DFT results

[HSE06] TiAl3-type Pd3In in I4/mmm, +2% biaxial strain in the (110) plane: electronic DOS in a window of about ±0.2 eV centered on the Fermi energy = 0.283 states/eV per atom, mean magnitude of the group velocity on the Fermi surface = 9.179 10⁵ m/s, total energy per atom referenced to zero strain = 7.601 meV atom⁻¹, average in-plane stress (tensile positive) = 3.706 GPa
[LDA] Sr4CoCuAg2N2 in I4/mmm: electronic DOS in a window of about ±0.2 eV centered on the Fermi energy = 0.528 states/eV per atom, spin polarization near the Fermi level = -17.10 %, maximum atom-resolved spin moment = 0.703 μ_B
[PBEsol+D3(BJ)] Cd5Se3Te2 in Imm2 (remark: doubtful: it includes the strain energy of another functional's geometry): formation enthalpy = -0.4 eV per atom
[PBEsol] Ti₂HfZn in I4/mmm: formation enthalpy = -0.1 eV per atom